Within r2SCAN, F7 Hg1 K3 (space group Cm) is found to have an electron density of states mass of 18 m_e, an effective density of conduction states at 300 K of 2e+21 per cm³, a distance to the next conduction band of its spin of 0.02 eV, a distance to the conduction bottom of the other spin of 4.17 eV, a hole mass of 14 m_e and a hole density of states mass of 6.3 m_e.